Computed values

At the r2SCAN+rVV10 with HSE06 band edges level, a S self-interstitial in S<sub>2</sub>Sr<sub>3</sub>Te [Immm, No. 71] shows a (0/2-) defect level above the top of the valence band of 2.24 eV and a (0/2-) defect level below the bottom of the conduction band of 0.40 eV.

According to r2SCAN+U, the (0001) facet of HfMnO<sub>3</sub> [R-3, No. 148] (terminated by Mn over 3 O) has a change in distance of the outermost Mn atoms from the slab midplane on relaxation of -0.51 Å.

At the r2SCAN level, the (10-10) surface of MoSn2 [P6222] (ending in Sn over 2 Sn) shows a workfunction of 4.40 eV.

According to HSE06, the (010) facet of Cd<sub>3</sub>Se<sub>2</sub>Te [Fdd2, No. 43] (terminated by Se over Cd<sub>2</sub>Te, from the bulk band edges) has an ionisation energy of 6.06 eV.

According to r2SCAN, the (01-12) facet of F<sub>6</sub>PdZn [R-3, No. 148] (terminated by F over 2 F) has a surface energy σ of 0.41 J/m².

At the HSE06 level, Cl replacing O in beta-MgMoO<sub>4</sub> [C2/m, No. 12] (site 8j at 0.14 0.36 0.61) shows a (+/0) defect level above the top of the valence band of 3.25 eV, a (+/0) defect level below the bottom of the conduction band of 1.95 eV, a (0/-) defect level above the top of the valence band of 4.84 eV and a (0/-) defect level below the bottom of the conduction band of 0.36 eV.

According to r2SCAN+rVV10 with HSE06 band edges, Ta replacing Th in Br<sub>6</sub>SrTh [Pmma, No. 51] has a free-to-bound emission linewidth at room temperature (electron capture in charge state +1) of 0.42 eV.

According to HSE06, Li replacing Hg in ordered Hg<sub>0.5</sub>Zn<sub>0.5</sub>S [Cm, No. 8] (site 2a at 0 0 0) has a (+/-) defect level above the top of the valence band of 0.27 eV and a (+/-) defect level below the bottom of the conduction band of 1.25 eV.

At the r2SCAN level, the (100) facet of Au<sub>2</sub>La<sub>5</sub> [C2/c, No. 15] (terminated by La over Au) shows a half the trace of the surface stress tensor (tensile positive) of 0.4 N/m.

According to r2SCAN+rVV10 with HSE06 band edges, Fe replacing Ga in CuAu-I ordered In<sub>0.5</sub>Ga<sub>0.5</sub>As [P-4m2, No. 115] has an unpaired electron number in the q = 0 state of 5 and an unpaired electron number in the q = -1 state of 4.

According to r2SCAN+U, the (01-1) facet of Ca<sub>2</sub>Fe<sub>3</sub>O<sub>8</sub> [P-1, No. 2] (terminated by O over O and Ca) has a half the trace of the surface stress tensor (tensile positive) of 1.2 N/m.

According to r2SCAN+U, the (001) facet of BaCaCrF<sub>7</sub> [P2/c, No. 13] (terminated by 3 F over Ba) has an occupied surface-state level above the bulk VBM of 0.23 eV and a half the trace of the surface stress tensor (tensile positive) of 0.9 N/m.